Calculated properties

At the PBE0-D3(BJ) level, the gas-phase reaction TaCl4(hfac) → TaCl4 + hfac (hfac: hexafluoroacetylacetonato) shows a Ta-O distance to the leaving ligand in the reactant of 2.097 Å, a total Wiberg-Mayer bond order to the leaving ligand of 0.95, a Bader charge on the leaving ligand in the reactant of -0.65 e and an electronic dissociation energy to unrelaxed fragments of 515 kJ/mol.
According to PBE0-D3(BJ), the gas-phase reaction Ta(NEt)(OH)3 → Ta(NEt)(OH)2 + OH has a Ta-O distance to the leaving ligand in the reactant of 1.910 Å, a total Wiberg-Mayer bond order to the leaving ligand of 0.93, a relaxed force constant of the bond that breaks of 381 N/m, a Bader charge on the leaving ligand in the reactant of -0.63 e and an electronic dissociation energy to unrelaxed fragments of 542 kJ/mol.